With DD-PBE0 on HSE06 geometries, we obtain for the As_N–Cd_Ga pair in wurtzite GaN (charge 0, spin 1/2, about Cs symmetry, nucleus: Ga with 3 N at 1.92 to 1.94 Å and 1 As at 2.27 Å, 2.27 Å from the atom with the most spin, mean of 2 alike) a nuclear quadrupole coupling constant (NQCC) of gallium-69 of 13.4 MHz and a N↑ − N↓ in the atom's Voronoi cell of 0.010 electrons.